Within PBE+D3(BJ), HfZrSeS5 [#6] is found to have an average interlayer distance d of 9.038 Å. Au substituting for Mg in orthorhombic MgSiN2 [Pna21] (1 in 8) was studied in vdW-DF-C09 (remark: doubtful: it includes the strain energy of another functional's geometry), where its ΔE_sub equals 5.25 eV. Neutral arsenic on the indium site (AsIn) (site 1 of 2) in In2GaAlAs4 (indium gallium aluminum arsenide) [#160] (32-atom cell, from the pure elements) was studied in DFT-r2SCAN (remark: doubtful), where its defect formation energy equals 1.97 eV. Within DFT (LDA), the (111) surface of Au [Fm-3m] (12.0 Å film) is found to have an electron work function of 5.63 eV. Experimentally, the (111) surface of Au (Fm-3m) has a work function of 5.31 eV (fcc, (111) face).